Simulation summary

According to MACE-MPA-0 (machine-learned potential), magnesium zinc oxide (Mg3ZnO4) [R-3m] has a modulus of rigidity (Hill average) of 90.61 GPa, an isotropic Young's modulus in the Voigt–Reuss–Hill (VRH) scheme of 227.2 GPa, a single-crystal elastic constant C11 of 298.0 GPa, a single-crystal elastic constant C12 of 88.49 GPa, a single-crystal elastic constant C13 of 74.30 GPa and a single-crystal elastic constant C33 of 313.4 GPa.
At the PBE level, Si2P2O [I4/mmm] shows a volume of 19 Å3/atom.